DFT results

La4InTe2Se [P2/m] was studied in r²SCAN+rVV10, where its 450 nm reflectance equals 23 %, its 550 nm reflectance equals 32 %, its 633 nm reflectance equals 36 % and its 650 nm reflectance equals 37 %.
Within r2SCAN, Ba2ScAsO6 [Fm-3m] is found to have a V/N of 13 Å³/atom.
K3AgSe2 [R-3c] was studied in r²SCAN+rVV10, where its Ag–Se nearest-neighbor distance equals 2.45 Å and its K–Se nearest-neighbor distance equals 3.30 Å.
Within r2SCAN, Sr2Au15In2 [R-3m] is found to have a L* (CIELAB colour) of 83, an a* value of 4, a b* value of 10 and a CIELAB chroma C* of 11.
Within r²SCAN+rVV10, ZnScInTe3 [Pnma] is found to have a distance to the convex hull of 40 meV atom⁻¹, a cohesive energy of the solid of 3.49 eV atom⁻¹, a mass density of 5.85 g cm⁻³ and a SOC-corrected formation energy of -0.802 eV atom⁻¹.
Within HSE06, C8H8N6O3 [P-1] is found to have a calculated VBM–CBM gap of 3.5 eV.
Pd2AgAu5 [Pbam] was studied in r2SCAN, where its Ag–Au nearest-neighbor distance equals 2.87 Å, its first-neighbor distance r(Au–Au) equals 2.87 Å and its Pd–Au nearest-neighbor distance equals 2.87 Å.
Within r2SCAN, Y2GaSi3 [Imm2] is found to have a worst-axis ρ0λ of 21.7 ×10⁻¹⁶ Ω m².